| Crystal | Symmetry | Method | Remark | DOS within ~0.2 eV of E<sub>F</sub> [states/eV per atom] |
|---|---|---|---|---|
| Hg<sub>2</sub>O (mercurous oxide) | No. 224 | rev-vdW-DF2 | doubtful | 0.295 |